Computed values

DFT-r2SCAN run on delta-Al₃Ni₂ finished: volume = 13.5 Å³ per atom
DFT (LDA) run on HgCdTe₂ (P4̄m2) finished: computed Eg = 0.00 eV
DFT-PBE run on AlBP₂ (P4̄m2) (remark: without LO-TO splitting) finished: highest-frequency Γ mode without LO–TO splitting = 656 cm^-1
LDA (VWN) run on half-Heusler YNiSb, at 3 GPa finished: computed Eg = 0.32 eV